Calculated properties

Sn₂ZrBaO₇ [C2, no. 5]
functional: MACE-MPA-0 (machine-learned potential)
volume: 17 Å³/atom

TlNa₂PO₄ [I4̄2m, no. 121]
functional: SevenNet-l3i5 (machine-learned potential)
volume: 15 Å³/atom

Sn₂CaRb₂Se₄ [C2/m, no. 12]
functional: PBEsol
volume: 31 Å³/atom

Rh₃InNa₄Se₈ [R3̄m, no. 166]
functional: PBEsol
volume: 21 Å³/atom

GaCu₆Ag [Amm2, no. 38]
functional: PBEsol
volume: 12 Å³/atom

Al2CO [I-42d]
functional: PBEsol
volume: 11 Å³/atom

Sn₂Pb₃S₅ [C2/m, no. 12]
functional: HSE06
volume: 26 Å³/atom

Ir5Ni [P4/mmm]
functional: PBEsol
volume: 13 Å³/atom

CrMo₂Nb₃C₆ [C2/m, no. 12]
functional: PBEsol
volume: 11 Å³/atom

delafossite AgScO₂
functional: r²SCAN
volume: 14 Å³/atom

Zr6Ga2Al [P-62m]
functional: PET-OMAD-S (machine-learned potential)
volume: 20 Å³/atom

Cd₄ZnSe₂Te₃ [Cm, no. 8]
functional: r²SCAN
volume: 31 Å³/atom

Hf4ZrC5 [I4/mmm]
functional: PET-OMat-S (machine-learned potential)
volume: 13 Å³/atom

Co₃WTi₄ [P4/mmm, no. 123]
functional: HSE06
volume: 14 Å³/atom

Mo₂Ta₅ [I4/mmm, no. 139]
functional: PET-OMAD-S (machine-learned potential)
volume: 17 Å³/atom

InV₅B₂ [Immm, no. 71]
functional: r²SCAN+D3(BJ)
volume: 13 Å³/atom